Formula; Symmetry; Functional; Result
Tl2OsCl6; C2/m; HSE06; calculated minimum direct band gap 1.47 eV
RbLiGa2H8; R-3; r2SCAN with spin–orbit coupling; "magnitude of the valence-band spin splitting 0.00 meV; linear spin-splitting coefficient for holes 0.00 eV Å; spin splitting ΔCB 0.00 meV; spin-splitting strength α in the conduction band 0.00 eV Å"